* isolated slab of 6 cation layers cleaved from bulk rutile SnO₂ (P42/mnm) along the (100) plane, -2% in-plane biaxial strain, unpassivated: one-shot HSE06 on r²SCAN+rVV10 orbitals and geometries (remark: not checked against measurements) surface energy (mean of both faces, relative to the equally strained crystal) 1.31 J/m², energy relative to the bulk rutile (P42/mnm) phase without strain 420.1 meV per cation, energy of the equally strained crystal that it was cut from relative to the bulk rutile (P42/mnm) phase without strain 22.6 meV per cation
* H-terminated Si(100)-(2×1), one H per dimer atom, etch step H2O2(g) → H2O (near the surface, with no covalent bond to it) + O (on the site's own Ge and its neighbour Si), with the surface's Ge-Si (the named bond) parted (the first reaction of H2O2 near the Ge-Si dimer bond of (*Si)2(*SiH)GeH; Ge in place of the reacting Si atom), 1.18 nm² surface cell: ωB97M-V//r²SCAN+rVV10 with a CCSD(T) cluster correction (remark: r2SCAN+rVV10 missed its lab check on barriers; another bond may react more easily) Ea from the adsorbed state 1.11 eV, apparent activation barrier relative to the separated reactants 0.89 eV, reverse reaction barrier 5.65 eV, overall barrier (largest rise from any state to a later one) 1.11 eV
* AlMe2(OiPr) adsorbed on amorphous SiO2 with 4.1 OH per nm², intact molecule, surface coverage 0.69 nm^-2: r²SCAN+rVV10 (remark: this method missed its lab check; one small patch, and a learned potential made the glass; counts from the monomer, though the vapour can be largely dimers; the surface is metastable, as it has a lower form; at best metastable, as a reacted form is lower in r2SCAN+rVV10) adsorption energy, defined as E(adsorbate/surface) − E(surface) − E(free adsorbate) -1.89 eV
* Cu-doped Σ5 (210)[001] symmetric tilt grain boundary in fcc Al, solute in interstitial positions, 2.8 per nm² of boundary area: r²SCAN + Landauer transport (remark: this method missed its lab check on pure metals' clean boundaries; may not be converged) impurity-induced excess boundary resistance (resistance × area) -0.024 fΩ m², area-normalized resistance 0.413 fΩ m², mean electron reflection probability 36.8 %, area-normalized Landauer conductance 0.8922 ×10¹⁵ S/m²
* free-standing monolayer 1T-HfSe2: dielectric-dependent range-separated hybrid r²SCAN calculated energy band gap 2.06 eV
* reaction tmm* → CH2C(CH)CH2* + H* on Mo(111), tmm: trimethylenemethane: rev-vdW-DF2 dTS(C-H), breaking bond 1.82 Å, abs(ν_imag) at the TS, rigid slab 614 cm-1, net atomic Bader charges summed over the adsorbate in the transition state -1.37 e, ZPE(TS) − ZPE(reactant state) -0.16 eV
* a-InGaZnO₄ at a low density of 4.75 g/cm³, O atom (bonded to 1 In and 2 Ga; 3.79 Å from the defect) at interstitial H (charge -1; as H on metal; nearest metals Zn at 1.7 Å, In at 2.2 Å, In at 2.2 Å, Ga at 2.9 Å and In at 3.3 Å): HSE06 on r²SCAN geometries (remark: such values missed their lab check; a learned potential made the glass; usually not the lowest form at this charge; includes a lasting rearrangement of the glass) ¹⁷O NMR quadrupolar coupling parameter C_Q 6.18 MHz
* the reactant complex of the gas-phase protolysis CuCl + CH3OH → Cu(CH3O) + HCl, singlet: PBE0-D3(BJ)//ωB97X-D3(BJ) (remark: not checked against measurements) H(298 K) − ΣH(free reactants, 298 K) -114.8 kJ/mol
* polar orthorhombic (Pca21) Hf0.5Zr0.5O2 with Al on 6.25% of the cation sites and compensating vacancies on 1.56% of the O sites, (001) film at +2% biaxial strain, one quasi-random Hf15Zr15Al2O63 cell, uniform polarization reversal with oxygen crossing the cation planes, through Pbcm: r²SCAN+rVV10 (remark: this method missed its lab check; real films switch at far lower fields) intrinsic coercive field from the maximum slope of the switching path, forward 18.2 MV/cm, intrinsic coercive field from max. dE/dP along the path, backward switching 15.7 MV/cm
* abstraction In(CH₃)₃(g) + CH₃(g) → In(CH₂)(CH₃)₂(g) + CH₄(g): transition-state theory with Eckart tunneling on PBE0-D3(BJ)//ωB97X-D3(BJ) log10 k at 100 °C (high-pressure limit, k in cm³ molecule⁻¹ s⁻¹) -17.2, log10 k at 200 °C (high-pressure limit, k in cm³ molecule⁻¹ s⁻¹) -16.5, log10 k at 300 °C (high-pressure limit, k in cm³ molecule⁻¹ s⁻¹) -15.9, log10 k at 400 °C (high-pressure limit, k in cm³ molecule⁻¹ s⁻¹) -15.4
* O-terminated TiN(111) with 1 ML O on the sites of the next N layer and H on 1/3 of the O atoms, reaction OH* + EtOH → OEt* + H2O (EtOH = ethanol), 0.93 nm² supercell: optB88-vdW//r²SCAN+rVV10 (remark: not checked against measurements) reaction energy to the adsorbed products, relative to the separated reactants -1.01 eV, energy of the separated products relative to the separated reactants -0.37 eV, energy cost of desorbing the volatile by-product 0.63 eV
* Mo(110), with half a layer of O in threefold hollows (2×1) versus methylated amorphous SiO2 (a model of SiOCH), with 2.8 Si-CH3 and 1.4 OH per nm², initial uptake of tricarbonyl(2,3-dimethylbutadiene)ruthenium with no inhibitor, precursor supplied at 10 Pa: transition-state theory on r²SCAN+rVV10 (no better than guessing on published processes) (remark: this method missed its lab check on sticking probabilities; first steps on ideal surfaces, not a film's selectivity; one patch of a glass that a learned potential made; the limits are for a further step that takes 1 s or no time; the slab may have a lower form; this approach missed its lab check on selectivity; uptake on O-covered Mo may be too high; uptake on SiOCH may be too low) lower limit of log10 of the uptake rate on O-covered Mo over that on SiOCH (250 °C) 12.0, lower limit of log10 of the uptake rate on O-covered Mo over that on SiOCH (350 °C) 7.5, upper limit of log10 of the uptake rate on O-covered Mo over that on SiOCH (250 °C) 13.6, upper limit of log10 of the uptake rate on O-covered Mo over that on SiOCH (350 °C) 13.7